DFT results

| Compound | Space group | Case | Method | Result | expt. |
|---|---|---|---|---|---|
| VOBrCl | C2, no. 5 | - | r2SCAN+rVV10 | net moment 0.0 μB/atom | - |
| BeGe2F6 | C2 | - | r2SCAN+rVV10 | computed band gap 4.7 eV | - |
| TiOF (titanium(III) oxyfluoride) | P4/mmm, no. 123 | - | isotropic Eliashberg theory in PBEsol | superconducting temperature by isotropic Eliashberg theory 1.9 K | - |
| In$_2$Li | P$\bar{3}$m1, no. 164 | - | a learned potential, in random cells that it relaxed and DFT didn't | ordering energy by a learned potential, in cells that it relaxed and DFT didn't -3 meV per atom | - |
| GaBrCl | C2/m | - | the Bethe-Salpeter equation (on r2SCAN's bands) | binding energy of the lowest singlet exciton by the Bethe-Salpeter equation 0.743 eV; height of the first bright exciton above the lowest singlet 0.000 meV; total oscillator strength of the first bright exciton 5.07 per nm³; best-polarised oscillator strength of the first bright exciton 15.2 per nm³; height of the lowest singlet exciton above the lowest triplet 425.3 meV | - |
| Cs2NaTlF6 | R-3m | - | r2SCAN meta-GGA | net moment 0.0 μB/atom | - |
| Rb2I6BrCl | P1 | - | r2SCAN meta-GGA | electronic permittivity 4.16 | - |
| Ag$_2$Sr$_3$Ge$_2$Te | P6$_3$/mmc, no. 194 | - | r2SCAN meta-GGA | net moment 0.0 μB/atom | - |
| Ga2GeS4 | P2 | - | r2SCAN+rVV10 | mean electron mass 0.46 m_e | - |
| AgTiO$_5$As | P2$_1$/c, no. 14 | - | r2SCAN meta-GGA | density 5.17 g/cm³; energy above competing phases 0 meV/atom; cohesive energy 4.96 eV/atom | - |
| ThAl$_2$BaO$_6$ | P4/mmm, no. 123 | - | r2SCAN meta-GGA | computed least direct gap 4.43 eV | - |
| Fe$_4$BaAs$_{12}$ | Im$\bar{3}$, no. 204 | - | r2SCAN meta-GGA | largest atomic moment 0.88 μB; magnetisation 0.08 T; size of the spin polarisation at Fermi level 95 %; lead of parallel spins over the best other order 15 meV per magnetic atom | - |
| Bi$_2$GeTe$_4$ | R3m, no. 160 | - | r2SCAN with spin-orbit coupling | valley splitting of the valence edge in r2SCAN 0.000 meV | - |
| Zn2NF | P212121 | - | r2SCAN+rVV10 | density 4.97 g/cm³; energy above competing phases -4 meV/atom; cohesive energy 3.29 eV/atom | - |
| BeCd$_2$O$_3$ | Cmc2$_1$, no. 36 | - | a calculation of effective masses (r2SCAN on HSE06's structure, without spin-orbit coupling) | hole mass in the lightest direction 0.76 mₑ; hole mass in the heaviest direction 7.25 mₑ; holes' distance to the next band at their edge 0.02 eV; electrons' least distance to the next band, among the states near their edge 3.92 eV; holes' least distance to the next band, among the states near their edge 0.00 eV | - |
| Ca2AgH6 | I4/mmm | - | r2SCAN meta-GGA | density 3.45 g/cm³; cohesive energy 2.68 eV/atom; states at Fermi level 0.097 per eV per atom | - |
| TlF (thallium monofluoride) | Fm$\bar{3}$m, no. 225 | - | r2SCAN+rVV10 | energy of formation -1.8 eV/atom | formation enthalpy = -326 kJ/mol (NaCl type) |
| OsNbB$_3$ | Cmcm, no. 63 | - | r2SCAN meta-GGA | net moment 0.0 μB/atom | - |
| ordered Ba$_{0.5}$Ca$_{0.5}$TiN$_2$ | P4mm, no. 99 | - | r2SCAN meta-GGA | computed band gap 1.1 eV | - |
| AlGaLi | Cmmm, no. 65 | wavelength: 250, thickness: 10 | GGA-PBEsol | yellowness b* -1; chroma C* 2; share of sunlight that a flat surface absorbs 21 %; transmittance of daylight through a film 10 nm thick 13 %; width of the hyperbolic range of photon energy 0.00 eV; contrast of the reflectance between polarisations at 250 nm 8 points | - |
| FeNi$_4$Li$_4$O$_9$ | C2/m, no. 12 | - | r2SCAN+U | energy of formation -1.5 eV/atom | - |
| CsKTe3 | Imm2 | - | r2SCAN+rVV10 | energy of formation -0.9 eV/atom | - |
| KNbSiO5 | Cm | - | r2SCAN meta-GGA | energy of formation -2.9 eV/atom | - |
| ordered Na$_{0.5}$Li$_{0.5}$CuO$_2$ | P$\bar{1}$, no. 2 | - | r2SCAN meta-GGA | electronic permittivity 5.63; lowest optical vibration 130 cm⁻¹; highest vibration at Γ, with the longitudinal shift 726 cm⁻¹; frequency of Li in step with its own copies 261 cm⁻¹ | - |
| Y(NH$_2$)$_3$ (yttrium triamide) | R3c, no. 161 | - | r2SCAN meta-GGA | net moment 0.0 μB/atom | - |
| BaMg4Hg5 | R-3m | - | r2SCAN+rVV10, from the optical spectrum | plasma energy of the free electrons 4.94 eV | - |
| Cs3CuTiSe4 | P2/c | temperature: 200 | Boltzmann equation in PET-OMAD, on a structure that the potential relaxed and DFT didn't | mean lattice thermal conductivity at 200 K by the Boltzmann equation in a learned potential 0.30 W/(m K); lattice thermal conductivity in its best direction at 200 K by the Boltzmann equation in a learned potential 0.46 W/(m K); lattice thermal conductivity in its worst direction at 200 K by the Boltzmann equation in a learned potential 0.18 W/(m K); ratio of the best direction's lattice thermal conductivity to the worst's at 200 K by the Boltzmann equation in a learned potential 2.51; mean lattice thermal conductivity with one isotope of each element at 200 K by the Boltzmann equation in a learned potential 0.30 W/(m K); mean width of the phonons, as a share of their frequency, at 200 K by the Boltzmann equation in a learned potential 5.2 % | - |
| ordered LiMg$_{0.5}$Cd$_{0.5}$ | Fm$\bar{3}$m, no. 225 | - | r2SCAN meta-GGA | computed band gap 0.0 eV | - |
| Bi$_2$Pt$_3$Te$_2$ | R$\bar{3}$m, no. 166 | - | r2SCAN+rVV10 | volume 24 Å³/atom | - |
| TiBeRb$_2$O$_4$ | Cc, no. 9 | - | r2SCAN, static, by perturbation theory | powder's static d 3.69 pm/V; static d for like polarisations in the best direction 5.27 pm/V | - |
| RhAsTe | P2$_1$3, no. 198 | - | r2SCAN+D4 | computed least direct gap 1.08 eV | - |
| SrCdSn2O6 | R3 | - | r2SCAN meta-GGA | mean electron mass 0.27 m_e | - |